Computed values

The (10-10) surface of Hf3C2N in P-3m1 (8.4 Å film) was studied in PBEsol, where its surface formation energy equals 4.18 J/m².
A silver-for-gold substitution (site 4 of 4) in Al8 Au4 Ca1 Si1 in P4mm (substituted fraction x = 1/8) was studied in AM05 (remark: doubtful), where its mean density of states in a window of roughly ±0.4 eV centred on E_F equals 0.275 states/eV per atom.
Within LDA, Co1 Rh1 Ti4 in P4/mmm is found to have a mean density of states in a window of roughly ±0.2 eV centred on E_F of 0.742 states/eV per atom and a largest local magnetic moment (spin contribution) of 0.000 μ_B.
The (11-20) surface of Rh2Co3Ni in P3m1 (3.9 Å film) was studied in PBEsol+SOC, where its surface formation energy equals 2.72 J/m².